{"compound": "tetragonal Y2Rh4AlGe3", "space_group": "#115", "method": "r²SCAN", "wavelength (dip in reflectance) [nm]": 560, "reflectance (dip in reflectance) [%]": 47}
{"compound": "tetragonal Sr2YPd3Sb4", "space_group": "#115", "method": "r2SCAN+rVV10", "wavelength (dip in reflectance) [nm]": 630, "reflectance (dip in reflectance) [%]": 34}
{"compound": "tetragonal La2Pd4Al3Sn", "space_group": "#115", "method": "r²SCAN", "wavelength (dip in reflectance) [nm]": 400, "reflectance (dip in reflectance) [%]": 30}
{"compound": "tetragonal SrCu4Al2", "space_group": "#140", "method": "r²SCAN", "wavelength (dip in reflectance) [nm]": 580, "reflectance (dip in reflectance) [%]": 43}
{"compound": "monoclinic AgMgSn2Te4", "space_group": "#10", "method": "r2SCAN+rVV10", "wavelength (dip in reflectance) [nm]": 520, "reflectance (dip in reflectance) [%]": 44}
{"compound": "Ag2Au3S3", "space_group": "C2", "method": "r2SCAN+rVV10", "wavelength (dip in reflectance) [nm]": 700, "reflectance (dip in reflectance) [%]": 22}
{"compound": "MgZrTi2C", "space_group": "P4/mmm", "method": "r²SCAN", "wavelength (dip in reflectance) [nm]": 530, "reflectance (dip in reflectance) [%]": 47}
{"compound": "ErHCl", "space_group": "R-3m", "method": "r2SCAN+rVV10", "wavelength (dip in reflectance) [nm]": 450, "reflectance (dip in reflectance) [%]": 27}
{"compound": "Mg2PdCuGe2", "space_group": "Ibam", "method": "r²SCAN", "wavelength (dip in reflectance) [nm]": 470, "reflectance (dip in reflectance) [%]": 27}
{"compound": "La2RhIr4Ge3", "space_group": "P-4m2", "method": "r²SCAN", "wavelength (dip in reflectance) [nm]": 430, "reflectance (dip in reflectance) [%]": 43}
{"compound": "tetragonal La3O4Te", "space_group": "#123", "method": "r²SCAN", "wavelength (dip in reflectance) [nm]": 570, "reflectance (dip in reflectance) [%]": 5}
{"compound": "monoclinic AgGeTeS", "space_group": "#8", "method": "r2SCAN+rVV10", "wavelength (dip in reflectance) [nm]": 570, "reflectance (dip in reflectance) [%]": 31}
{"compound": "tetragonal CoPdGa2", "space_group": "#123", "method": "r²SCAN", "wavelength (dip in reflectance) [nm]": 570, "reflectance (dip in reflectance) [%]": 39}
{"compound": "LiY2AlO", "space_group": "P4/mmm", "method": "r²SCAN", "wavelength (dip in reflectance) [nm]": 400, "reflectance (dip in reflectance) [%]": 39}
{"compound": "hexagonal Ac2Mg6Si3", "space_group": "#189", "method": "r²SCAN", "wavelength (dip in reflectance) [nm]": 460, "reflectance (dip in reflectance) [%]": 55}
{"compound": "orthorhombic La2Pd3Cu2", "space_group": "#63", "method": "r²SCAN", "wavelength (dip in reflectance) [nm]": 480, "reflectance (dip in reflectance) [%]": 45}
{"compound": "hexagonal YPd3Zn2", "space_group": "#191", "method": "r²SCAN", "wavelength (dip in reflectance) [nm]": 620, "reflectance (dip in reflectance) [%]": 58}
{"compound": "cubic ZrCoRhAl", "space_group": "#216", "method": "r²SCAN", "wavelength (dip in reflectance) [nm]": 390, "reflectance (dip in reflectance) [%]": 44}
{"compound": "Y6IrSe5", "space_group": "C2/m", "method": "r²SCAN", "wavelength (dip in reflectance) [nm]": 510, "reflectance (dip in reflectance) [%]": 22}
{"compound": "monoclinic CaMg5Sn6", "space_group": "#12", "method": "r²SCAN", "wavelength (dip in reflectance) [nm]": 560, "reflectance (dip in reflectance) [%]": 63}
{"compound": "hexagonal HfNb2AlC2", "space_group": "#194", "method": "r²SCAN", "wavelength (dip in reflectance) [nm]": 470, "reflectance (dip in reflectance) [%]": 44}
{"compound": "orthorhombic Ga3Sn", "space_group": "#63", "method": "r²SCAN", "wavelength (dip in reflectance) [nm]": 570, "reflectance (dip in reflectance) [%]": 84}
{"compound": "Ta5Pd2", "space_group": "I4/mmm", "method": "r²SCAN", "wavelength (dip in reflectance) [nm]": 650, "reflectance (dip in reflectance) [%]": 48}
{"compound": "tetragonal FeCuGe", "space_group": "#129", "method": "r²SCAN", "wavelength (dip in reflectance) [nm]": 550, "reflectance (dip in reflectance) [%]": 50}
{"compound": "tetragonal La2AgAl7", "space_group": "#99", "method": "r²SCAN", "wavelength (dip in reflectance) [nm]": 480, "reflectance (dip in reflectance) [%]": 57}
{"compound": "LiSn2SbTe4", "space_group": "P2/m", "method": "r2SCAN+rVV10", "wavelength (dip in reflectance) [nm]": 400, "reflectance (dip in reflectance) [%]": 55}
{"compound": "tetragonal LaMgAl3", "space_group": "#119", "method": "r²SCAN", "wavelength (dip in reflectance) [nm]": 520, "reflectance (dip in reflectance) [%]": 57}
{"compound": "hexagonal Sc2MoFe3", "space_group": "#194", "method": "r²SCAN", "wavelength (dip in reflectance) [nm]": 460, "reflectance (dip in reflectance) [%]": 51}
{"compound": "SrScPt2Zn2", "space_group": "P-3m1", "method": "r²SCAN", "wavelength (dip in reflectance) [nm]": 460, "reflectance (dip in reflectance) [%]": 44}
{"compound": "orthorhombic Nb2BN", "space_group": "#63", "method": "r²SCAN", "wavelength (dip in reflectance) [nm]": 490, "reflectance (dip in reflectance) [%]": 45}
{"compound": "cubic lanthanum sesquicarbide (La2C3)", "space_group": "#220", "method": "r²SCAN", "wavelength (dip in reflectance) [nm]": 580, "reflectance (dip in reflectance) [%]": 35}
{"compound": "LiLaSb2", "space_group": "P4/nmm", "method": "r2SCAN+rVV10", "wavelength (dip in reflectance) [nm]": 700, "reflectance (dip in reflectance) [%]": 34}